Computed values

| compound | space group | system | theory | remark | result |
|---|---|---|---|---|---|
| a-In-Zn-O (cation ratio In:Zn = 2:1) | - | O atom (bonded to 1 In and 2 Zn; to 2 In and 2 Zn without the defect; 3.39 Å from the defect) at an O vacancy holding two H (charge +2; as one H on metal and a hydroxyl; the missing O was bonded to 1 In and 2 Zn; nearest metals Zn at 1.7 Å, In at 2.1 Å, Zn at 2.5 Å, In at 3.4 Å and In at 3.5 Å) | r²SCAN | not checked against measurements; a learned potential made the glass; without the cell's charged background, about 0.2 eV higher per unit of positive charge; with the core hole its sign may differ | initial-state O 1s binding-energy shift (relative to its element's mean in the defect-free film) -0.26 eV; initial-state O 1s binding-energy shift (relative to the same atom without the defect) -0.03 eV |
| bare InAs(110) | - | surface In atom (bonded to 3 As, and to C of the adsorbate; 0.1 Å below the adsorbate-free surface's top heavy atom) beside the adsorbed product of the step InMe3 → InMe2* + Me*, coverage 0.64 per nm² | HSE06 ΔSCF on r2SCAN+rVV10 geometries | its lab check passed, but had no case like this; the product may have lower forms | core-level In 3d5/2 binding-energy shift (relative to the substrate's own line) -0.35 eV |
| heterostructure of monolayer HfSe<sub>2</sub> on polar monolayer CuBiP<sub>2</sub>Se<sub>6</sub> | - | √3×√3 supercell stacked on 1×1 with a 30° rotation, lattice mismatch taken up by the polar layer, whose dipole points towards the HfSe<sub>2</sub> on its side with Cu | rev-vdW-DF2 | not checked against measurements | valence band maximum relative to the vacuum above -5.652 eV; conduction band minimum relative to the vacuum above -5.183 eV |
| aqueous cleavage of the Ge-Ge bond of Ge(OGeH<sub>3</sub>)<sub>3</sub>-GeH<sub>3</sub> (a cluster model of germanium under its native oxide) by HF<sub>2</sub>⁻ | - | 3 extra explicit H2O, [etchant] = 1 M, associative pathway | LC-ωPBE-D3(BJ)/SMD//B3LYP-D4 | this method missed its lab check; the change with temperature is unreliable; rough, as its top isn't a saddle; ωB97M-V's barriers for Ge and SiGe are far above those from measured etch rates | log10 of the Eyring rate per bond in s⁻¹ (80 °C, 1 mol/L of etchant) -12.5 |
| tantalum (Ta) | #229 | Ta-site Os impurity at the mixed dislocation (b = 1/2⟨111⟩, character angle 71°), 1/2⟨111⟩(110) slip system, dislocation line along ⟨111⟩, one defect every 8.5 Å along the dislocation | PBEsol | the same calculation in r2SCAN missed its lab check | binding energy to the dislocation (positive if they attract) 0.15 eV |
| ordered Hf<sub>0.5</sub>Zr<sub>0.5</sub>O<sub>2</sub> | #7 | Ta<sub>Hf</sub>–H<sub>i</sub> complex, net magnetization 1 μB (q = +1), 0 μB (q = 0), metastable geometry for q = +1 | HSE06 | one charge is never the lowest (negative U); a lower electronic state was found; one vibration describes it poorly; the host also self-traps holes; such barriers missed their lab check, and real ones can be far lower | classical capture barrier from the configuration-coordinate curves (hole capture at charge 0) 0.14 eV; Marcus capture barrier (hole capture at charge 0) 0.01 eV |
| ZB indium phosphide | - | P<sub>In</sub>–Se<sub>P</sub> complex, charge +1, C3v symmetry, local vibrational mode: the 4th highest of 5, mostly of atoms other than the defect's P, in a phonon gap | r²SCAN | its lab check passed, but had no case like this | harmonic wavenumber 266 cm-1 |
| fluorinated α-Al<sub>2</sub>O<sub>3</sub>(1-102) slab with 8.2 terminal plus 8.2 bridging F/nm² | - | surface F atom (bonded to Al, and to Hf of the adsorbate; 0.1 Å below the adsorbate-free surface's top heavy atom; F-Al 1.75 Å, F-adsorbate Hf 2.12 Å) beside reacted HfCl4 (split into Cl3Hf (on F) and Cl (on Al)), at a coverage of 0.82/nm² | PBEsol ΔSCF on r2SCAN+rVV10 geometries | its lab check passed, but had no case like this; the surface is metastable, as it has a lower form; other products may be lower | core-level F 1s binding energy (from the vacuum level of the adsorbate-free surface, calibrated to one measured line) 695.59 eV |
| single Mn adatom on clean NiSi(010) (Pnma setting with b as the shortest axis) | - | including reactions with the surface | RPBE | the same calculation in r2SCAN+rVV10 missed its lab check; it reacts with the surface, and a lower structure may well be missing; the thin slab distorts; the surface is metastable, as it has a lower form | binding energy against the free atom (positive if bound) 3.41 eV |
| SiHCl<sub>2</sub>–Cl bond-breaking step SiHCl<sub>3</sub>* → SiHCl<sub>2</sub>* + Cl* on Si-terminated C54-TiSi<sub>2</sub>(111) with 10.3 Cl nm⁻² preadsorbed | - | 1.36 nm² surface supercell | RPBE//rev-vdW-DF2 | the layer has a lower arrangement that the search missed; the surface itself rearranges; counts from the reactant's rearranged layer; the top may be too high, as its layer is in a higher form than the reactant's; may include a further rebuilding of the surface | energy of the transition state relative to the gas-phase reactant 3.51 eV |
| amorphous In-Ga-Zn-O (In:Ga:Zn = 2:3:1) | - | O atom (bonded to 2 Ga and 1 Zn; 1.67 Å from the defect) at interstitial H (charge +1; as a hydroxyl; nearest metals Ga at 2.4 Å, Ga at 2.5 Å, Ga at 2.6 Å, In at 2.8 Å and Zn at 2.8 Å) | LAK on r2SCAN geometries | such values missed their lab check; a learned potential made the glass | quadrupole coupling C_Q of ¹⁷O -4.48 MHz |
| HCl/hydroxylated Y<sub>2</sub>O<sub>3</sub>(111) (bixbyite, 1.0 HCl per nm² adsorbed on a surface with 3.1 bridging OH per nm²) | - | surface unit cell of 1.94 nm² | r2SCAN+rVV10 | a rebuilt layer, which a real surface needn't reach; from a provisional projection | mean Cl-Y ICOHP (added Cl bonded to 3 Y) -1.96 eV; mean Cl-Y bond order ICOBI (added Cl bonded to 3 Y) 0.28 |
| monoclinic HfO2 | P21/c | Mg on Hf's site next to W on Hf's site, charge -1, spin 1/2, about C1 symmetry, nucleus: O with 1 W at 1.96 Å, 1 Hf at 2.03 Å and 1 Mg at 2.04 Å, 1.96 Å from the atom with the most spin | HSE06 | - | principal ¹⁷O hyperfine value (smallest in size) 5.10 MHz; principal ¹⁷O hyperfine value (middle in size) 6.23 MHz; principal ¹⁷O hyperfine value (largest in size) -12.4 MHz; core-polarization part of the isotropic ¹⁷O hyperfine coupling 2.46 MHz |
| interstitial O near the interface of Al2O3 on 4H-SiC(0001) | - | 0.4 Å into the amorphous Al2O3 from interface 2, the C face, (000-1), of 4H-SiC against Al2O3, bonded to 3 Si at charge +2, bonded to 2 Al + 1 C at charge -2 | r²SCAN | one site in one model; a metastable level in HSE06; includes a wider rearrangement of the stack; the defect moves or rebonds away from this site; the same calculation in HSE06 missed its lab check | transition level above valence band of 4H-SiC (0/-2) 0.22 eV |
| Si(100)-(2×1) passivated with one Cl per dimer atom (two per dimer) | - | etch step (*O)2(*SiCl)SiCl + Cl(g) → (*O)(*SiCl)SiCl2 + *O• (Cl• breaking the Si-O back bond, from the Si side; O inserted in two of its back bonds), surface unit cell of 1.18 nm² | HSE06-D3(BJ)//r2SCAN+rVV10 with a ωB97M-V cluster correction | not checked against measurements; other bonds change too; without the halogen atom's spin-orbit coupling | reaction energy (from the separated reactants to the product) -1.91 eV |
| amorphous In-Ga-Zn-O (In:Ga:Zn = 1:4:1) | - | O atom (bonded to 2 Ga and 2 Zn at 1.86 to 2.22 Å), quenched structure 5, no defects | r²SCAN | such values missed their lab check; a learned potential made the glass | quadrupole coupling C_Q of ¹⁷O 3.81 MHz; field-gradient asymmetry η 0.56 |
| amorphous InGaZnO<sub>4</sub> with 6.9 OH/nm² | - | band of the bend of OH bonded to two Zn (the higher in wavenumber of 2 such; one mode per cell) at the reacting site before the step O-H* + Si(OEt)4 → O-Si(OEt)3* + EtOH, 1.2 nm² supercell | rev-vdW-DF2 | such values missed their lab check in r2SCAN+rVV10; one small patch, and a learned potential made the glass | harmonic wavenumber 711 cm-1 |
| wurtzite AlN | P63mc | Mo on Al's site, charge +1, spin 1, about C3v symmetry, nucleus: Mo with 4 N at 1.96 to 2.06 Å, part of the defect and with the most spin | PBEsol on HSE06 geometries | - | net spin on the atom (in its Voronoi cell) 1.440 electrons |
| amorphous In-Ga oxide (In:Ga = 2:1) | - | O atom (bonded to 2 In and 1 Ga; to 3 In and 1 Ga without the defect; 3.68 Å from the defect) at an O vacancy holding two H (charge +2; as one H on metal and a hydroxyl; the missing O was bonded to 2 In and 1 Ga; nearest metals Ga at 1.9 Å, In at 2.2 Å, In at 2.2 Å, In at 3.4 Å and In at 3.7 Å) | r²SCAN | such values missed their lab check; a learned potential made the glass | quadrupole coupling C_Q of ¹⁷O 4.28 MHz; field-gradient asymmetry η 0.53 |
| rutile tin dioxide | - | C<sub>O</sub>, net spin moment: 1 μB for charge +3, 0 μB for charge +2 | DD-r2SCAN | it has rearranged away from the named sites; the same atoms are lower as another defect; one vibration describes it poorly; from an extrapolated curve; such values missed their lab check | Huang Rhys factor (charge +2, from the geometry of charge +3) 78 |
| La-doped layered hexagonal ZnO with charge-compensating cation vacancies (La on 8.33%, vacancies on 4.17% of cation sites), layers held flat | - | σ = 0, single SQS configuration, Zn<sub>42</sub>La<sub>4</sub>O<sub>48</sub> | r2SCAN+rVV10 | - | volume per cation site 23.49 Å³; c/a ratio 1.330 |
| hydroxylated anatase TiO<sub>2</sub>(001) at a terminal OH coverage of 4.7 nm⁻² | - | surface Ti atom (bonded to 5 O, and to O of the adsorbate; 1.6 Å below the adsorbate-free surface's top heavy atom) beside intact adsorbed EtOH, at a coverage of 0.78/nm² | r2SCAN ΔSCF on r2SCAN+rVV10 geometries | the real surface's full reconstruction is left out; less sure for a transition metal in a compound | core-level Ti 2p3/2 binding-energy shift (relative to the substrate's own line) 0.05 eV; initial-state part of the Ti 2p3/2 shift (relative to the substrate's own line) -0.14 eV; final-state (screening) part of the Ti 2p3/2 shift (relative to the substrate's own line) 0.19 eV |
| Zr impurity at the Σ5 (310)[001] symmetric tilt grain boundary in face-centered cubic Al | - | areal solute density 1/1.01 nm⁻² | r²SCAN | not checked against measurements; may depend on the cell's size | free-surface segregation energy from a substitutional site in bulk Al (negative if bound) (solute left where the cleavage finds it) 0.56 eV |
| Zn substituting for Ni in amorphous Ni<sub>50</sub>Ta<sub>50</sub> | - | avg. over sites | r²SCAN | not checked against measurements; a learned potential made the glass; only 2 sites gave a value; sites were chosen for an easy hop of the host's atom | binding energy to a neighbouring Ni vacancy (positive if they attract) -0.10 eV; barrier to hop into a neighbouring Ni vacancy 1.46 eV |
| gaseous NtBu | - | name: tert-butylnitrene | binary-encounter-Bethe (BEB) theory on G0W0 levels//ωB97X-D3(BJ) | not checked against measurements | total electron-impact ionization cross section at 100 eV 12.8 Å²; total electron-impact ionization cross section at 200 eV 10.2 Å²; total electron-impact ionization cross section at 500 eV 5.99 Å²; total electron-impact ionization cross section at 1000 eV 3.63 Å² |
| 4H-SiC (P63mc) with Ti on 1.56% of the Si sites (7.6×10²⁰ cm⁻³) | - | periodic array of neutral dopants, site beside 4 C (quasi-cubic), at the undoped r2SCAN lattice, site symmetry 3m, no spin-orbit coupling | LAK on r2SCAN geometries | not checked against measurements; another form is close in energy, and other methods may prefer it | number of free carriers per dopant in the host's bands 0.00 |
| reaction AlH3(N(CH3)3)* → AlH3* + N(CH3)3* on Al-terminated D023-ZrAl3(110) | - | - | harmonic transition-state theory on r2SCAN+rVV10//rev-vdW-DF2 | the same calculation in rev-vdW-DF2 missed its lab check on barriers | log10 of the forward rate constant in s⁻¹ (200 °C) 4.6; log10 of the forward rate constant in s⁻¹ (300 °C) 6.1; log10 of the forward rate constant in s⁻¹ (400 °C) 7.1; log10 of the backward rate constant in s⁻¹ (300 °C, per site at unit coverages) 4.0; log10 of the reaction probability per collision from the gas (300 °C) 0.0 |
| a-In-Zn-O (cation ratio In:Zn = 1:1) | - | O atom (bonded to 1 In and 3 Zn at 1.91 to 2.17 Å), quenched structure 5, no defects | r²SCAN | such values missed their lab check; a learned potential made the glass | quadrupole coupling C_Q of ¹⁷O 1.81 MHz; field-gradient asymmetry η 0.65 |
| substitutional Cu on an Si site at the coincidence interface between tetragonal MoSi<sub>2</sub>(110) and Ti(0001) | - | Γ = 1/0.71 atoms/nm², 4:9 interface supercell, twisted by 0.1°, Ti lattice strained 2.8% and 2.5% | RPBE | the same calculation in r2SCAN missed its lab check; an idealized interface, with no sites tried inside the Ti; a lower structure may exist; a lower, rearranged form isn't counted; the conductor would break within itself first | Rice-Wang change in the work of separation per solute atom (negative if embrittling) (solute on the Ti fracture surface) -0.18 eV |
| hydroxylated β-Ga2O3(010), with 5.8 terminal OH and 5.8 bridging OH per nm² | - | reaction O-H* + SiCl4 → O-SiCl3* + HCl (first ligand exchange), 1.37 nm² cell | r2SCAN+rVV10 | this method missed its lab check on barriers; a higher saddle may lie on the way; other bonds change too | activation barrier (from the adsorbed state) 0.84 eV; overall barrier (largest rise from any state to a later one, desorption included) 0.84 eV |
| a-HfO<sub>2</sub>/1L-WSe<sub>2</sub> heterostructure | - | O atom (bonded to 2 Hf at 1.92 to 2.00 Å with an angle of 102°; 3.3 Å from the defect's centre; 1.4 Å into the amorphous HfO2 from the interface) at an O vacancy with added H (charge +1; 1.9 Å into the amorphous HfO2 from the interface) in a stack | r2SCAN ΔSCF on HSE06+D3(BJ) geometries | atoms' shifts narrowly missed their lab check; one small model of the interface | core-level O 1s binding-energy shift (relative to the same atom without the defect) 0.14 eV |
| Ge(100)-(2×1), with one H on each dimer atom | - | etch step (*Ge)2(*GeH)Ge(OH) + H2O(g) + NH3(g) → (*Ge)2Ge(OH)2 + *GeH2 + NH3(g) (H2O breaking the Ge-Ge dimer bond, with NH3 as the proton's relay), 1.28 nm² cell | HSE06-D3(BJ)//r2SCAN+rVV10 | not checked against measurements | co-adsorption energy of both molecules before reaction (negative if bound) -0.96 eV |